Crystal; Symmetry; Case; Method; Remark; Calculated E_gap [eV]
Ag1 Au1 Cu1 Sb1 Se4; I-4, tetragonal; -; DFT-r2SCAN; -; 0.00
Ga1 O4 Sb1; P2_1/c, monoclinic; -; mTASK; -; 2.78
Cu2CdSnSeTe3; Cm; -; HISS; -; 1.09
As1 Ca2 Sb2; Immm, orthorhombic; -; DFT-r2SCAN; -; 0.00
Hf1 Nb3 S6; R-3, rhombohedral; -; DFT-r2SCAN; -; 0.68
Bi1 O1 Rb1 Te1; R3m, rhombohedral; -; DFT-PBEsol; -; 1.04
ordered Ta0.5Nb0.5SiP; P4mm, tetragonal; -; LDA (VWN); -; 0.00
In5AlAs6; P3m1; -1.5% uniaxial strain along [1-100]; DFT-HSE06; -; 0.64
Ag3 K3 P2; R-3m, rhombohedral; -; DFT-PBEsol; -; 1.11
Mo2 Nb4 Ta3; P-3m1, trigonal; constrained to the Nb4W3Mo2 lattice; HISS; -; 0.00
Au1 Cl2 K1; R-3m, rhombohedral; -; PBEsol+D3(BJ); doubtful: it relaxed to a cell whose proportions differ from the given one's by over 8%; 3.56
Fe4 Ga3; I4/mmm, tetragonal; -; DFT-r2SCAN; -; 0.00